DFT results

Crystal  System  Method  Remark  Isotropic hyperfine coupling to arsenic-75 [MHz]  ⁷⁵As anisotropic hyperfine constant b (A∥ = a + 2b) [MHz]
gallium(III) arsenide  Pt_Ga, charge +1, spin 1, about Cs symmetry, nucleus: As with 4 Ga at 2.45 to 2.46 Å, 6.18 Å from the atom with the most spin  PBEsol on HSE06 geometries  the ground state is unsure; sensitive to the k-mesh; the isotropic part lacks core polarization; in a test radical the isotropic part was over 25% off the all-electron value  22.5  4.11